Calculated properties

| Crystal | System | Theory | Remark | Ground-state intrinsic atomic orbital (IAO) charge on the nitrogen atom [e] |
|---|---|---|---|---|
| Al2O3-covered GaN(0001) | N atom (bonded to 2 N at 1.35 Å with an angle of 120°; 0.6 Å from the defect's centre; 3.6 Å into the GaN from the interface at the Ga face (0001) of GaN) at a Ga vacancy (charge +3; 3.4 Å into the GaN from the interface at the Ga face (0001) of GaN) in a stack | HSE06 hybrid DFT | one small model of the interface; the glass has partly ordered; includes a wider rearrangement of the stack; atoms move off their sites | 0.11 |